Calculated properties

- cubic diamond (carbon), (Mg_{C} + Be_{C}) complex, charge 0, spin 1, about C3v symmetry, nucleus: C with 4 C at 1.53 to 1.55 Å, 2.38 Å from the atom with the most spin, mean of 3 alike: PBEsol on HSE06 geometries isotropic ¹³C hyperfine coupling constant 9.93 MHz, axial component b of the carbon-13 hyperfine tensor (A∥ = a + 2b) 2.08 MHz, ∫(ρ↑ − ρ↓) dV over the atom's Voronoi cell 0.030 electrons
- hydrogen-passivated germanium (111) surface, reaction SnCl2(g) + H* → SnHCl2* (insertion in a surface bond) at a surface Ge atom, 1.25 nm² surface cell: r²SCAN+rVV10 (remark: not checked against measurements) Ea (relative to the adsorbed state) 1.31 eV, transition-state energy relative to the separated reactants 0.76 eV, ΔE‡_rev 1.44 eV, overall energy barrier (largest rise from any state to a later one) 1.31 eV
- gallium vacancy near the interface of Si3N4 with the two polar faces of Al0.25Ga0.75N, 5.8 Å into the Al0.25Ga0.75N from interface 1, the metal face, (0001), of Al0.25Ga0.75N against Si3N4, at a site bonded to 4 N, Fermi level at the VBM of Al0.25Ga0.75N, against α-Ga: HISS (remark: one site in one model; the defect moves or rebonds away from this site; a hybrid's energy for a metal is a doubtful reference; not checked against measurements) E_f (q = +4) 3.69 eV, E_f (q = +3) 4.13 eV, E_f (q = +2) 5.57 eV, E_f (q = +1) 7.16 eV
- bare Mo(110) slab, surface Mo atom (bonded to 10 Mo, and to 2 C of the adsorbate; level with the adsorbate-free surface's top heavy atom) beside intact adsorbed CoCp2, coverage = 0.89/nm2: r²SCAN on r²SCAN+rVV10 geometries (remark: partly dissociated, with a bond stretched by over 18%) initial-state Bader charge of Mo (no core hole) 0.22 e, Bader charge of Mo with the core hole (hole charge included) -0.23 e
- gaseous Hf(CH3C(O)O)I3: ωB97X-D3(BJ) dipole moment 4.49 D
- aluminum nitride, (V_{Al} + Si_{Al}) complex, charge 0, spin 1, about C1 symmetry, nucleus: Al with 4 N at 1.87 to 1.89 Å, 1.89 Å from the atom with the most spin: DD-PBE0 on HSE06 geometries (remark: the isotropic part lacks core polarization) a_iso(²⁷Al) -12.5 MHz, ²⁷Al dipolar hyperfine coupling b (A∥ = a_iso + 2b) 0.73 MHz
- gallium arsenide, (V_{As} + Sn_{Ga}) complex, charge +2, atom: Ga with 3 As at 2.40 Å, 2.9 Å from the defect: r²SCAN ground-state partial charge on gallium from Bader analysis 0.61 e, change in Ga Bader charge relative to the perfect crystal -0.06 e
- gaseous WOBr4, name: tetrabromooxotungsten: binary-encounter-Bethe (BEB) theory on G0W0 levels//ωB97X-D3(BJ) (remark: not checked against measurements) electron-impact ionization rate constant (Maxwellian EEDF, Te = 2 eV) 6.8e-16 m³/s, electron-impact ionization rate constant (Maxwellian EEDF, Te = 3 eV) 5.7e-15 m³/s, electron-impact ionization rate constant (Maxwellian EEDF, Te = 5 eV) 3.7e-14 m³/s, electron-impact ionization rate constant (Maxwellian EEDF, Te = 10 eV) 1.8e-13 m³/s
- YAG (YAG) (space group Ia-3d), point defect Pb_{Y}: r²SCAN nearest-neighbour Pb–O distance, charge state +1 2.24 angstrom, Pb displacement from the ideal lattice site, charge state +1 0.01 angstrom, nearest-neighbour Pb–O distance, charge state 0 2.36 angstrom, Pb displacement from the ideal lattice site, charge state 0 0.00 angstrom
- polar orthorhombic ZrO2 (space group Pca2_1) with 6.25% of the cations replaced by Sr and 6.25% by W, fully relaxed, one Zr28Sr2W2O64 SQS, uniform switching through the tetragonal P4_2/nmc structure: r²SCAN+rVV10 (remark: this method missed its lab check; probably an upper bound; real films switch at far lower fields) ideal coercive field from the steepest point of the switching energy profile, forward 5.1 MV/cm, Ec,int from the path's maximum slope, backward direction 6.1 MV/cm
- indium zinc oxide (amorphous, 1 In per 5 Zn), Zn atom (with a share of the trapped electrons; neighbours O at 1.97, 2.03 and 2.10 Å; nearest metal Zn at 2.56 Å; 1.56 Å from the defect) at an O vacancy (charge 0; the missing O was bonded to 4 Zn; nearest metals Zn at 1.6 Å, Zn at 1.7 Å, Zn at 1.8 Å, Zn at 2.5 Å and In at 3.0 Å): r²SCAN (remark: such values missed their lab check; a learned potential made the glass; it may ionize in a larger cell) ⁶⁷Zn C_Q 14.0 MHz, EFG asymmetry parameter η 0.64
- pristine In0.5Ga0.5As (110) facet, C atom (bonded to 2 C and N) of intact adsorbed aniline, coverage = 0.69/nm2: r²SCAN on r²SCAN+rVV10 geometries (remark: the alloy is an ordered stand-in; less sure, as electrons probably drifted into a level that the hole pulls down) Bader charge of C with the core hole (hole charge included) -0.88 e, gain in QTAIM electron population of the adsorbate due to the core hole (exaggerates the charge transfer) 0.26